First-principles data

Within r2SCAN, Ta₂NbOs [Fm3̄m, cubic] is found to have a calculated band-gap energy of 0.00 eV.